monoclinic dioxomolybdenum(VI) nitrate (MoO2(NO3)2) (P21/c), (10-1) surface, terminated by half a plane of O over N, 2 O, O, Mo, O, half a plane of O and 2 O; r²SCAN+rVV10; surface energy σ: 0.1 J m-2
Al2O3 (R-3c), La migration by the interstitial mechanism, corundum, charge +3; DFT-HSE06 (remark: r2SCAN's barrier changed by -0.49 eV from the smaller supercell to the larger, so it may not be converged in the cell's size; In r2SCAN a form with the displaced host atom further from the guest, or the host further rearranged, lies up to 0.6 eV below the lowest compact form); migration barrier for 3D percolation: 4.25 eV
trigonal Hf2N2S (P-3m1), native N interstitial (N_i); DFT-HSE06; transition level ε(+1/0) measured from the VBM: 0.27 eV; transition level ε(+1/0) measured down from the CBM: 1.49 eV; transition level ε(0/-1) measured from the VBM: 0.35 eV; transition level ε(0/-1) measured down from the CBM: 1.41 eV; transition level ε(-1/-3) measured from the VBM: 1.75 eV; transition level ε(-1/-3) measured down from the CBM: 0.01 eV
rhombohedral Sr3InRhO6 (R-3c), Sr-site Ce (CeSr); r²SCAN with HSE06 band edges (remark: further charges may be stable); transition level ε(+2/+1) measured from the VBM: 1.32 eV; transition level ε(+2/+1) measured down from the CBM: 2.00 eV; transition level ε(+1/0) measured from the VBM: 2.81 eV; transition level ε(+1/0) measured down from the CBM: 0.51 eV